{"formula": "a free-standing (100) film of 7 cation layers cut from polar orthorhombic (Pmn21) HfO2", "case": "indexed on a 3.4 × 5.1 × 3.8 Å cell, bare", "xc": "r2SCAN on r2SCAN+rVV10 geometries", "remark": "not checked against measurements", "bulk energy of the parent phase with respect to monoclinic P21/c bulk [meV per cation]": 125.0}
{"formula": "Pbcn ZrO2 (010) slab in vacuum (6 cation layers)", "case": "orientation given in the axes of a 5.0 × 5.6 × 5.2 Å cell, both faces clean", "xc": "r2SCAN on r2SCAN+rVV10 geometries", "remark": "not checked against measurements", "bulk energy of the parent phase with respect to monoclinic P21/c bulk [meV per cation]": 125.9}